First-principles data

Q: What does MACE-MPA-0 (machine-learned potential) give for Ag₃Cu₃Sn₂ in Pm ((100) biaxial strain, ε = -2%)?
A: The volume per atom is 16.8 A^3/atom.

Task: estimate the PET-OMat-S (machine-learned potential) result for EuSi₆ in Cmcm.
Answer: volume per atom 18.7 A^3/atom

Q: What does GGA-PBE give for SrAl₂ZrO₆ in P-3m1?
A: The directionally averaged hole effective mass (harmonic mean) is 1.473 m₀.

Task: estimate the PBE+D3(BJ) result for antimony sulfide iodide (SbSI) in Pnma (+1.5% uniaxial deformation along [001]) (remark: doubtful).
Answer: directionally averaged hole effective mass (harmonic mean) 0.573 m₀

Q: What does SevenNet-0 (machine-learned potential) give for SnWO5 in Pmn21 (-1% biaxial strain in the (001) plane)?
A: The volume per atom is 14.5 A^3/atom.

Task: estimate the PBE+D3(BJ) result for W₂MoReS₈ in P-6m2.
Answer: unit-cell parameter a 3.150 Å, c 24.09 Å, crystallographic density D_x 7.269 g/cm3, avg. NN distance r_NN 2.403 Å, shortest W–neighbor distance in the first coordination shell 2.407 Å and largest W–ligand distance in the first coordination shell 2.408 Å

Task: estimate the LDA result for HfSnO₄ in P2₁/m.
Answer: computed band gap 2.70 eV

Task: estimate the GGA-PBE result for Co₂RhNiP₂ in P-62m (at 5 GPa).
Answer: net spin moment 0.09 μ_B/atom